First-principles data

We ran r²SCAN+rVV10 on a neutral O vacancy defect (VO) (next to 2 Sn and 2 Zn) in Sn2ZnO3 (No. 59) (24-atom supercell, referenced to the pure elements) and found that its formation energy E_f is 4.04 eV. When a neutral Zr vacancy (site 4 of 4) in Hf2Zr4TiN7 (Cm) (42-atom cell, from the pure elements) is calculated with BEEF-vdW (remark: doubtful: it includes the strain energy of another functional's geometry), the formation energy E_f is 2.32 eV. When a neutral native Zr interstitial (Zr_i) in Zr3TaSe7Te (No. 8) (36-atom supercell, referenced to the pure elements) is calculated with rVV10, the formation energy E_f is -1.49 eV. We ran HISS+SOC on a (100)-oriented Nb3N surface (No. 62) (slab thickness = 8.2 Å) and found that its computed band gap E_g is 0.00 eV. When a (010) film of Ta2NbP (thickness t ≈ 14 Å (ordered-cell indices), V substitution at the outermost Nb sites) is calculated with HSE03, the DOS near E_F (about ±0.2 eV) is 0.620 states/eV per atom. When Cd at the Zn position (CdZn) in Hf3PtCu2Zn3 (No. 189) (doped with 11.1% cadmium) is calculated with SG4, the DOS near E_F (about ±0.4 eV) is 0.703 states/eV per atom. We ran hybrid DFT (HSE06) on the (100) surface of SnGeSi4 (I-4m2) (4.0 Å film, hydrogen-capped) and found that its VBM depth below vacuum is 5.10 eV. When a (100)-oriented Co3Al2B2 surface (No. 65) (slab thickness = 7.3 Å) is calculated with vdW-DF-C09 (remark: doubtful: the cell's symmetry or starting geometry may have kept it from a lower structure), the work function is 4.65 eV. We ran DFT-PBEsol on Bi at the Se position (BiSe) (site 1 of 2) in HfZr3S6Se2 (No. 8) (doped with 12.5% bismuth) (remark: doubtful: the moment doesn't fit the electron count, so bands are partly filled on this k-mesh) and found that its total spin magnetic moment of the cell is 0.656 Bohr magnetons and its highest spin magnetic moment among all atomic sites is 0.252 Bohr magnetons. We ran DFT-PBEsol on neutral H in an interstitial position (H_i) in Ag6TeO8 (No. 148) (30-site supercell) and found that its maximum host-atom displacement is 0.512 angstrom. When a (010)-oriented TiVS3 surface (No. 11) (slab thickness = 9.7 Å) is calculated with DFT-PBEsol, the work function is 4.95 eV. We ran DFT (LDA) on NaCu3Hg2Ge2S8 (No. 5) (remark: doubtful: the gap is so narrow that the bands may be crossed or inverted) and found that its computed band gap E_g is 0.12 eV. We ran DFT-PBEsol on Mg2Ir2Li3Zn (No. 21) and found that its DOS near E_F (about ±0.4 eV) is 0.363 states/eV per atom. We ran DFT (r2SCAN) on Cd at the Pd position (CdPd) in delta-Pd2Al3 (substitution level 1/18) and found that its cell parameter a is 4.241 angstrom, its c-axis lattice parameter is 5.166 angstrom, its mean dopant–neighbour distance over the 11 closest atoms is 2.791 angstrom and its lattice volume change on a per-atom basis is 1.200 %. When In substituting for Mn in Y2MnSe4 (I41/amd) (1 in 4) is calculated with HISS (remark: doubtful: the moment doesn't fit the electron count, so bands are partly filled on this k-mesh), the computed widest DOS gap near the Fermi level E_F is 1.278 eV, the computed occupied-unoccupied gap is 0.000 eV, the total spin magnetic moment of the cell is 14.5 Bohr magnetons and the highest spin magnetic moment among all atomic sites is 4.632 Bohr magnetons. When a neutral Al-on-Fe antisite defect (AlFe) (next to 1 Al, 9 Fe and 4 Ga) in Fe6Ga2Al (No. 12) (27-atom supercell, referenced to the pure elements) is calculated with DFT-PBEsol, the formation energy E_f is -0.09 eV. We ran DFT (r2SCAN) on Si at the Al position (SiAl) in Ti3Co4Al (No. 123) (substitution level 1/4) and found that its DOS near E_F (about ±0.4 eV) is 0.406 states/eV per atom, its spin polarization near E_F is 81.05 %, its total spin magnetic moment of the cell is 12.75 Bohr magnetons and its highest spin magnetic moment among all atomic sites is 1.234 Bohr magnetons. When the (11-20) surface of IrRhZn4Si2 (P-6m2) (4.0 Å film) is calculated with DFT-PBEsol, the DOS near E_F (about ±0.2 eV) is 0.612 states/eV per atom. When TaTiWMo5 (No. 131) is calculated with optB88-vdW, the computed band gap E_g is 0.00 eV. We ran DFT-PBEsol on Hg5Se3Te2 (No. 44) and found that its cell volume per atom is 31.0 A^3/atom. When Mo5Ag (No. 10) is calculated with EAM (force field), the lowest q = 0 optical phonon frequency ν_opt (minus sign if imaginary) is 84.93 cm-1. When a (100)-oriented MoCo3Ni4 surface (No. 139) (slab thickness = 6.9 Å) is calculated with hybrid DFT (HSE06), the DOS near E_F (about ±0.2 eV) is 0.248 states/eV per atom, the spin polarization near E_F is -14.47 % and the highest spin magnetic moment among all atomic sites is 2.240 Bohr magnetons. When a neutral Fe vacancy defect (VFe) in FeNi2GeO6 (No. 146) (40-atom supercell, referenced to the pure elements) is calculated with DFT-PBEsol, the formation energy E_f is 3.16 eV. When a neutral Zn vacancy defect (VZn) (site 3 of 3) in CdZn6S7 (No. 5) (28-site supercell) is calculated with DFT (LDA) (remark: doubtful), the total spin magnetic moment of the cell is 0.307 Bohr magnetons and the highest spin magnetic moment among all atomic sites is 0.102 Bohr magnetons.